{"compound": "cubic antiperovskite Ca3AuN", "method": "r2SCAN", "interband part of Im ε(ω) at a photon energy of 0.5 eV": 68, "interband part of Im ε(ω) at a photon energy of 0.75 eV": 16, "interband part of Im ε(ω) at a photon energy of 1 eV": 6.3, "interband part of Im ε(ω) at a photon energy of 1.25 eV": 3.8, "interband part of Im ε(ω) at a photon energy of 1.5 eV": 3.2, "interband part of Im ε(ω) at a photon energy of 2 eV": 2.1}
{"compound": "Ti4Ni2Al5", "space_group": "P2/m, no. 10", "method": "r2SCAN", "titanium 3d density of states at the Fermi energy per eV per titanium atom": 0.87, "nickel 3d density of states at the Fermi energy per eV per nickel atom": 0.42, "aluminum 3p density of states at the Fermi energy per eV per aluminum atom": 0.17}
{"compound": "CsFeHfS3", "space_group": "P-1, no. 2", "method": "r2SCAN", "conduction-band effective mass along a [m0]": 0.61, "electron effective mass at 6° from the b axis [m0]": 4.4, "effective electron mass at 6° to the ab-plane normal [m0]": 29}
{"compound": "YPd5Al2", "space_group": "I4/mmm, no. 139", "method": "r2SCAN", "volume-specific absorption cross-section σ_abs/V of a small sphere in H₂O (400–700 nm) [μm²/μm³]": 14, "volume-specific absorption cross-section σ_abs/V of a small sphere in H₂O (700–1350 nm) [μm²/μm³]": 5.5}